Computed values

r²SCAN run on monoclinic ordered Sc3Pt2Al0.5Ga0.5 (space group C2/m) finished: mean nearest-neighbour (NN) distance of aluminum for a coordination number of 12 = 2.962 Å, mean nearest-neighbour (NN) distance of gallium for a coordination number of 12 = 2.978 Å
r²SCAN run on monoclinic InAl2Cu3Ag6 (space group C2/m) finished: mean nearest-neighbour (NN) distance of aluminum for a coordination number of 12 = 2.799 Å, mean nearest-neighbour (NN) distance of indium for a coordination number of 12 = 2.845 Å